Compound; Symmetry; System; Theory; Remark; Result
monoclinic HfO2; P21/c; S on O's site, charge +1, spin 1/2, on the O site with 3 Hf at a mean 2.08 Å, about C1 symmetry, nucleus: O with 4 Hf at 2.13 to 2.29 Å, 2.92 Å from the atom with the most spin; DD-PBE0 on HSE06 geometries; this charge is never the stable one; "isotropic hyperfine parameter a for ¹⁷O -6.29 MHz; ¹⁷O anisotropic hfi parameter (A∥ − a)/2 -2.41 MHz; CQ(¹⁷O) -0.90 MHz; atomic spin population (Voronoi partitioning) 0.014 electrons"
RuTi; Pm-3m; Al atom occupying a Ru lattice site, element-rich limits at μi = μi(pure element) or where a vacancy formation energy reaches zero, other compounds neglected; PBEsol on r²SCAN geometries; not checked against measurements; "defect formation energy of dissolved Al, Ru-rich chemical potentials, bulk Al reference 0.92 eV; defect formation energy of dissolved Al, Ti-rich chemical potentials, bulk Al reference -0.59 eV"
dissociation of Rh(hfac)(CO)* into Rh(CO)* and hfac* on Rh(111); -; hfac: hexafluoroacetylacetonate; harmonic transition-state theory on r²SCAN+rVV10//rev-vdW-DF2; "the same calculation in rev-vdW-DF2 missed its lab check on barriers; the slab's lower magnetic state isn't used"; "log10 of the forward rate coefficient in s⁻¹ at 200 °C 6.5; log10 of the forward rate coefficient in s⁻¹ at 300 °C 7.6; log10 of the forward rate coefficient in s⁻¹ at 400 °C 8.3; log10 kb (s⁻¹ per site, unit coverages) at 300 °C 8.6"
polar orthorhombic (Pca21) Hf0.5Zr0.5O2 with Gd on 12.5% of the cation sites, Ge on 6.25% of the cation sites and compensating vacancies on 3.12% of the O sites; -; stress-free, one quasi-random Hf13Zr13Gd4Ge2O62 cell, single domain, axis 1 the long one and 3 along the polarization as counted from fluorite; DFT (r2SCAN); not checked against measurements; "piezoelectric strain coefficient d33 -1.2 pm/V; piezoelectric strain coefficient d31 0.2 pm/V; piezoelectric strain coefficient d32 -1.6 pm/V; piezoelectric strain coefficient d15 4.9 pm/V; piezoelectric strain coefficient d24 17.1 pm/V; effective thin-film piezoelectric constant d33,f, clamped in plane, along c -1.67 pm/V"